First-principles data

Ir dissolved in Ru₂Al₃ (space group I4/mmm, No. 139) (rich limits from the elemental reference phases or the onset of spontaneous vacancy formation, neglecting secondary compound phases) was studied in r²SCAN (remark: this method missed its lab check; this route is in doubt), where its activation energy for Al-vacancy-mediated diffusion at equilibrium under Ru-rich conditions, referenced to the most stable site equals 4.22 eV and its Q (V_Al mechanism, equilibrium, Al-rich, from the most stable site) equals 8.69 eV.

Within r2SCAN on r2SCAN+rVV10 geometries, a Si atom (in SiH3; bonded to 3 H, and to Ge of the surface) of the adsorbed product of the step SiH3(NiPr2) → SiH3* + NiPr2* on p(2×2) asymmetric-dimer reconstruction of clean Ge(100) (adsorption density 0.78 nm⁻²) (remark: the product may have lower forms) is found to have a Bader effective charge of silicon in the ground state of 2.05 e, a final-state Bader charge of Si, including the core-hole charge of 1.14 e and a Bader electrons gained by the adsorbate upon core-hole creation (overestimates the charge transfer) of 0.74.

Within r2SCAN-D4//ωB97X-D3(BJ), the reactant adduct in the vapor-phase protolysis step NbF₂I₃ + HI → NbFI₄ + HF (total electron spin 0) (remark: not checked against measurements) is found to have a H(298 K) − ΣH(free reactants, 298 K) of -2.7 kJ/mol.

Within r2SCAN+rVV10, a zero-bias MIM junction of FE ZrO₂(001) (Pca2_1) with Mo(110) on both sides (8 cation planes thick, bcc Mo strained to fit the film, abrupt single-domain model, polarization counted from cubic fluorite, with 1 O added for each outermost cation at its top interface) (remark: not checked against measurements) is found to have a change in mean electron barrier of both interfaces on polarization reversal (Pup − P_down) of -0.14 eV and a top-electrode voltage needed to cancel the built-in energy bias between the two polarities, to first order of 0.33 V.